Computed values

1. CaxPb1−xTiO3 (x = 0.5)/KTaxSb1−xO3 (x = 0.25) interface, pseudomorphic on KTa0.25Sb0.75O3(001): a dielectric-dependent hybrid + spin-orbit coupling (remark: this method failed a lab check: barrier for electrons) Ec(KTa0.25Sb0.75O3) - Ec(Ca0.5Pb0.5TiO3) -0.991 eV
2. In0.875Al0.125As0.6875P0.3125/InAs1−xPx (x = 0.375) interface, pseudomorphic on GaSb(001): HSE06 + spin-orbit coupling Ec(InAs0.625P0.375) - Ec(In0.875Al0.125As0.6875P0.3125) -0.130 eV, Ev(In0.875Al0.125As0.6875P0.3125) - Ev(InAs0.625P0.375) 0.009 eV, theoretical energy gap of In0.875Al0.125As0.6875P0.3125 0.639 eV, theoretical energy gap of InAs0.625P0.375 0.517 eV
3. AlxGa1−xN (x = 0.25)/GaN interface, pseudomorphic on Mg0.125Zn0.875O(0001): HSE06 + spin-orbit coupling Ec(GaN) - Ec(Al0.25Ga0.75N) -0.273 eV, theoretical energy gap of Al0.25Ga0.75N 3.440 eV, theoretical energy gap of GaN 3.029 eV [experiment: the interface of GaN with Al0.25Ga0.75N: conduction band offset = 0.36 eV (in size)]
4. InAs1−xSbx (x = 0.25)/GaAs1−xSbx (x = 0.5625) interface, pseudomorphic on InAs(001): HSE06 + spin-orbit coupling Ec(GaAs0.4375Sb0.5625) - Ec(InAs0.75Sb0.25) 0.416 eV, Ev(InAs0.75Sb0.25) - Ev(GaAs0.4375Sb0.5625) -0.191 eV, theoretical energy gap of InAs0.75Sb0.25 0.063 eV, theoretical energy gap of GaAs0.4375Sb0.5625 0.287 eV